formula  system  method  remark  g(EF) for cation layer 7 [per eV per cation]  g(EF) for cation layer 8 [per eV per cation]
(001)-oriented polar orthorhombic ZrO2 (space group Pca2_1) between short-circuited nitrogen-terminated ZrN(111) electrodes  8 cation planes thick, rock-salt ZrN strained to fit the film, single domain, polarization counted from cubic fluorite, planes counted from the interface that the polarization points away from  r2SCAN+rVV10  not checked against measurements; the electrode is strained by up to 6.2%; an electrode reconstructed; an interface reacted  0.00046  0.011
shorted capacitor of polar (Pca21) ZrO2 (001) on Ti-ended TiN(111) and under Mo(110)  8 cation planes thick, rock-salt TiN and bcc Mo strained to fit the film, abrupt single-domain model, polarization counted from cubic fluorite, polarized toward the top interface, planes counted from the interface that the polarization points away from  r2SCAN+rVV10  not checked against measurements  0.0077  0.13
a shorted capacitor of wurtzite Al0.67Sc0.33N (0001) between Ti-ended TiN(111) electrodes  8 cation planes thick, ordered alloy with zigzag chains of the rarer cation, rock-salt TiN strained to fit the film, single domain, with 1/3 F added for each outermost cation at its top interface, polarized away from the top interface, planes counted from the interface that the polarization points away from  r2SCAN+rVV10  not checked against measurements; the electrode is strained by up to 5.6%; an interface reacted  0.0088  0.029
ferroelectric orthorhombic (Pca2_1) Hf0.5Zr0.5O2(001) sandwiched between TaC(110) electrodes under short-circuit conditions  8-cation-plane film, ordered alloy, TaC (rock salt) strained in-plane to the film, abrupt interfaces, single domain, P referenced to cubic fluorite, plane 1 at the interface P points away from  r2SCAN+rVV10  not checked against measurements  0.0046  0.084